Simulation summary

compound, symmetry, system, method, remark, result
PtAl2 (platinum dialuminide), Fm-3m, "CaF2-type, (111) biaxial tension, equal in-plane strains, zero out-of-plane normal stress", DFT-r2SCAN, past the first instability in r2SCAN, distance between the Al-Al neighbours that the load stretches most (at 8% biaxial strain) 3.209 Å; distance between the Al-Al neighbours that the load stretches most (at 10% biaxial strain) 3.266 Å; distance between the Al-Al neighbours that the load stretches most (at 12% biaxial strain) 3.320 Å; distance between the Al-Al neighbours that the load stretches most (at 14% biaxial strain) 3.370 Å; distance between the Al-Al neighbours that the load stretches most (at 16% biaxial strain) 3.415 Å; distance between the Al-Al neighbours that the load stretches most (at 18% biaxial strain) 3.458 Å
Al3Sc (scandium trialuminide), Pm-3m, "L1₂, sheared along [100] on (001), normal and other shear stresses relaxed", DFT-r2SCAN, -, distance between the Al-Al neighbours that the load stretches most (at 17.5% shear strain) 3.232 Å; distance between the Al-Al neighbours that the load stretches most (at 21% shear strain) 3.316 Å